DFT results

At the DFT (PBEsol) level, a germanium-for-tin substitution in Ca3ZnAl3Sn2 [P31m, No. 157] (substituted fraction x = 1/12) shows a substitution energy of -0.1 eV. According to WC, a neutral sulfur-on-gold antisite in V4AuC2S [P-6m2, No. 187] (32-atom simulation cell) has a density of states within about 0.4 eV of the Fermi level of 0.660 states/eV per atom. According to DFT (LDA), LaMn2Al2C [P4/mmm] has a density of states within about 0.4 eV of the Fermi level of 0.682 states/eV per atom, a spin polarisation near the Fermi level of -14.06 % and a largest spin moment on one atom of 1.011 μB. According to DFT (r2SCAN), Pd7Al [Fm-3m, No. 225] has a density of states within about 0.4 eV of the Fermi level of 1.110 states/eV per atom.